| formula | method | remark | result |
|---|---|---|---|
| Ga4GeO8(20-1) [C2/m]/6H SiC(10-10) junction | r2SCAN+rVV10 | - | d_min (film–substrate) 1.67 Å; dipole-induced potential shift at the interface 0.40 eV |
| Cu2GeTe3(010) [Imm2]/AgScO2(01-12) [R-3m] junction | r2SCAN+rVV10 | this method failed a lab check: work of separation | ideal work of separation (W_sep) 0.42 J/m^2 |
| Ag(111) deposited on antifluorite-structured Li2O(111) | r2SCAN+rVV10 | - | interfacial separation 2.60 Å |
| P-3m1 Sb2Te(0001) on R-3m CdCN2(01-12) | r2SCAN+rVV10 | - | d_min (film–substrate) 3.17 Å; dipole-induced potential shift at the interface -0.21 eV |
| K(111) [Im-3m]/ZrO2(101) [P42/nmc] junction | r2SCAN+rVV10 | - | d_min (film–substrate) 2.72 Å; dipole-induced potential shift at the interface -0.71 eV |
| crystalline V3MoN4 on an amorphous Al2O3 substrate, interfacial oxygen 2 nm⁻² | r2SCAN with HSE06 band edges | a learned potential made the glass; doubtful | p-type barrier height 3.744 eV |
| Tl3Nb on an amorphous SiO2 substrate | r2SCAN with HSE06 band edges | a learned potential made the glass; doubtful | p-type barrier height 5.497 eV |
| P-3m1 Sb2Te(0001) on R3m MoS2(0001) | r2SCAN+rVV10 | - | d_min (film–substrate) 3.43 Å; dipole-induced potential shift at the interface -0.57 eV |
| Nb3Ga/6H-SiC(000-1) | r2SCAN with HSE06 band edges | this method failed its lab check | n-type barrier height 1.30 eV; p-type barrier height 1.61 eV |
| Zr(0001) [P63/mmc]/MoC(11-20) [P-6m2] junction | r2SCAN+rVV10 | - | ideal work of separation (W_sep) 4.73 J/m^2; d_min (film–substrate) 2.12 Å; work function difference (film minus the substrate) 0.03 eV |
| amorphous Pr0.8Be0.2O0.85N0.37/GaN stack | r2SCAN with hybrid band edges | a learned potential made the glass; this method failed a lab check: barrier for electrons; 4f levels left out | ΔEc (barrier for electrons) 0.667 eV |
| Sn(100) [I41/amd]/ZrSe2(0001) [P-3m1] junction | r2SCAN+rVV10 | this method failed a lab check: work of separation | ideal work of separation (W_sep) 0.45 J/m^2 |
| Ni(001) deposited on rock salt-structured KBr(001) | r2SCAN+rVV10 | - | interfacial separation 2.58 Å |
| ZrNi on 3C-SiC(001) | r2SCAN with HSE06 band edges | this method failed its lab check | n-type barrier height 0.43 eV; p-type barrier height 1.79 eV |
| PtSeS on WS2 | r2SCAN+rVV10 with HSE06 band edges | - | conduction band lineup (top layer measured from the bottom layer) -0.771 eV |
| amorphous Lu2Zr2O7/GaN stack | r2SCAN with hybrid band edges | a learned potential made the glass | ΔEv (barrier for holes) 1.139 eV |